| Crystal | Space group | Theory | Remark | Top optical phonon [cm-1] |
|---|---|---|---|---|
| TaMoSe4 | Pm, monoclinic | rVV10 | without LO-TO splitting | 284 |
| CaNi2In2 | I4/mmm, tetragonal | PBEsol | without LO-TO splitting | 269 |
| Sc3Pt2Ag3 | P-62m | PBEsol | without LO-TO splitting | 264 |
| Au2CuSn3 | C2/m | PET-OMAD-S (machine-learned potential) | without LO-TO splitting | 205 |
| TiV5 | Cmmm, orthorhombic | MEAM (force field) | without LO-TO splitting | 408 |
| Pt5Al | Cmmm, orthorhombic | PET-MAD-S 1.6 (machine-learned potential) | without LO-TO splitting | 238 |
| Hf2MnRh | P4/mmm, tetragonal | PBEsol | without LO-TO splitting | 239 |
| MnRhCoZn | F-43m, cubic | r²SCAN | doubtful; without LO-TO splitting | 231 |
| ZrSi2O6 | C2/c, monoclinic | MACE-MPA-0 (machine-learned potential) | without LO-TO splitting | 1034 |
| HfNi2Si2 | P4/nmm, tetragonal | PBEsol | without LO-TO splitting | 456 |
| Y6Au5Sn | Cmmm, orthorhombic | PET-OMat-S (machine-learned potential) | without LO-TO splitting | 165 |
| La4SnSe3 | I4/mmm | PBEsol | without LO-TO splitting | 178 |
| Ni7Cu3 | C2/m, monoclinic | PBEsol | without LO-TO splitting | 296 |
| NaBa2RuO6 | Fm-3m, cubic | PBEsol | without LO-TO splitting | 750 |
| CoCu2Al4 | C2/m, monoclinic | PBEsol | without LO-TO splitting | 410 |
| La6NSe3S2 | C2/m, monoclinic | PBEsol | without LO-TO splitting | 287 |
| Ag2SnSe3 | Cmc2_1, orthorhombic | PET-OMat-S (machine-learned potential) | without LO-TO splitting | 226 |
| AgBiF4 | P4/mmm | PBEsol | without LO-TO splitting | 361 |
| Ta2Nb2Ru | I4/mmm, tetragonal | PBEsol | without LO-TO splitting | 255 |
| ThPtIn | P-62m, hexagonal | PET-OMat-S (machine-learned potential) | without LO-TO splitting | 161 |
| CaPt2Ga2 | I4/mmm, tetragonal | PBEsol | without LO-TO splitting | 206 |
| ordered ZrS1.5Se0.5 | Pmn2_1, orthorhombic | rVV10 | without LO-TO splitting | 320 |
| Fe7GaAl4 | P-3m1, trigonal | PBEsol | without LO-TO splitting | 389 |
| Hf2Au3Cu | P4mm, tetragonal | PBEsol | without LO-TO splitting | 172 |